{"formula": "cubic SiC (3C, F-43m) with 3.12% of the carbon atoms replaced by selenium (1.5×10²¹ cm⁻³)", "case": "periodic array of neutral dopants, at the undoped r2SCAN lattice, no spin-orbit coupling", "xc": "DFT (r2SCAN)", "remark": "the same calculation in HSE06 missed its lab check; the mass is rough, as the band is strongly mixed", "optical effective mass of the conduction electrons [m0]": 0.412, "unscreened plasma frequency [eV]": 3.18}
{"formula": "P42/mnm SnO2 with [I_O] = 1.7×10²¹ cm⁻³ (3.12% of O sites)", "case": "periodic array of neutral dopants, at the undoped r2SCAN lattice, site symmetry m, no spin-orbit coupling", "xc": "LAK on r2SCAN geometries", "remark": "the same calculation in HSE06 missed its lab check; the host is distorted throughout the cell; another form is close in energy, and other methods may prefer it", "optical effective mass of the conduction electrons [m0]": 0.490, "unscreened plasma frequency [eV]": 2.20}